* Pr3Ir4Si4 (space group Immm), neutral Pr vacancy: DFT-r2SCAN (remark: 4f moments left out) ΔM_tot per vacancy 0.00 Bohr magnetons
* Bi3SbTe6 (space group R3m), neutral point defect Vac_Bi: r2SCAN+rVV10 (remark: unsure) ΔM_tot per vacancy 0.00 Bohr magnetons
* Cd2CoTeO6 (space group P2_1/c), neutral point defect Vac_O: r2SCAN+U ΔM_tot per vacancy 0.00 Bohr magnetons
* InCrO3 (space group Pnma), neutral point defect Vac_O: DFT-r2SCAN ΔM_tot per vacancy 0.00 Bohr magnetons
* Sc3AgN (space group C2/c), neutral N vacancy: DFT-r2SCAN ΔM_tot per vacancy 0.00 Bohr magnetons
* YCuTeSe (space group P2_1/c), neutral point defect Vac_Cu: r2SCAN+rVV10 ΔM_tot per vacancy 0.00 Bohr magnetons
* Ho6TlGa2 (space group Immm), neutral point defect Vac_Tl: DFT-r2SCAN (remark: 4f moments left out) ΔM_tot per vacancy 0.00 Bohr magnetons
* MgMnO3 (space group R-3), neutral Mg vacancy: r2SCAN+U ΔM_tot per vacancy -2 Bohr magnetons